First-principles data

rhombohedral MgZrO<sub>3</sub> (11-20) [R-3] (10.7 Å thick film) was studied in OFR2 (remark: doubtful: it includes the strain energy of another functional's geometry), where its specific surface energy equals 1.67 J m⁻². The (010) surface of LiSbS [P21/m] (6.5 Å film) was studied in HISS+SOC (remark: doubtful: it includes the strain energy of another functional's geometry), where its specific surface energy equals 0.55 J m⁻². Within DFT-PBEsol, cubic PdSbF<sub>6</sub> (001) [Fm-3m] (12.5 Å thick film) is found to have a specific surface energy of 0.15 J m⁻². Within PET-OMat-S (machine-learned potential), L12 VPt<sub>3</sub> (311) (3.5 Å thick film) is found to have a specific surface energy of 2.04 J m⁻². The (010) surface of Sr2CaIr [Pnma] (4.8 Å film) was studied in optB88-vdW (remark: doubtful: it includes the strain energy of another functional's geometry), where its specific surface energy equals 0.54 J m⁻². Within vdW-DF3-opt2, orthorhombic IrGaGe<sub>2</sub> (110) [Cmcm] (10.7 Å thick film) (remark: doubtful: it includes the strain energy of another functional's geometry) is found to have a specific surface energy of 1.33 J m⁻². tetragonal YScN<sub>2</sub> (001) [I4<sub>1</sub>/amd] (13.9 Å thick film) was studied in DFT-HSE06, where its specific surface energy equals 1.12 J m⁻². hexagonal ordered W<sub>0.5</sub>Mo<sub>0.5</sub>Ge (11-20) [P-6m2] (9.5 Å thick film) was studied in DFT-HSE06 (remark: doubtful: it includes the strain energy of another functional's geometry), where its specific surface energy equals 2.29 J m⁻². rhombohedral LiAuH<sub>2</sub> (11-20) [R-3m] (4.7 Å thick film) was studied in rev-vdW-DF2 (remark: doubtful: it includes the strain energy of another functional's geometry), where its specific surface energy equals 0.49 J m⁻². Within DFT-HSE06, trigonal Mo<sub>2</sub>CoNi<sub>2</sub>Si<sub>4</sub> (11-20) [P-3m1] (3.8 Å thick film) (remark: doubtful: it includes the strain energy of another functional's geometry) is found to have a specific surface energy of 1.77 J m⁻². Within MACE-MPA-0 (machine-learned potential), tetragonal In<sub>2</sub>SbSe (110) [P4/mmm] (8.9 Å thick film) is found to have a specific surface energy of 0.26 J m⁻². Within DFT-r2SCAN, monoclinic Y<sub>4</sub>CuIn (110) [P2<sub>1</sub>/m] (8.3 Å thick film) (remark: doubtful: the cells may differ in a second way, such as a distortion that only some of them made, so their differences needn't come from the stated change) is found to have a specific surface energy of 1.12 J m⁻².